ordered In0.5Ga0.5P (space group R3m), Ge incorporated on the P sublattice (Ge_P) (next to 1 Ga and 3 In), with 6.25% germanium by PBEsol (remark: doubtful: the moment doesn't fit the electron count, so bands are partly filled on this k-mesh) → cell spin magnetic moment 0.556 μ_B, highest spin moment of any atom 0.075 μ_B
ordered NbAs0.5P0.5 (space group Pc) by PBE0 → calculated electronic band gap 0.0 eV
alpha-BiFeO3, Ti incorporated on the Fe sublattice (Ti_Fe), sublattice concentration 1/6 by optB88-vdW (remark: doubtful: the moment doesn't fit the electron count, so bands are partly filled on this k-mesh) → cell spin magnetic moment 4.377 μ_B, highest spin moment of any atom 3.624 μ_B
RuNiSi4 (space group P4/mmm), (101) surface, 12.7 Å film by r2SCAN+rVV10 → E_vac − EF 5.2 eV
ordered Hf0.6Zr0.4N (space group R-3m), neutral vacant Zr site (Va_Zr), 30-atom simulation cell, with respect to the elemental phases by r2SCAN (remark: doubtful) → E_f 2.5 eV
MnCo2Pd3Ni6 (space group Pm) by PET-OMat-S (machine-learned potential) → bulk elastic modulus 169 GPa
Al3Ag (space group Pm-3m), (111)-oriented surface, 18.8 Å thick layer by PBE → E_surf 0.6 J/m^2
ReAg2Cl6 (space group R-3), neutral vacant Ag site (Va_Ag), 36-atom simulation cell by r2SCAN+rVV10 (remark: not the ground state) → cell spin magnetic moment 11 μ_B, highest spin moment of any atom 1.762 μ_B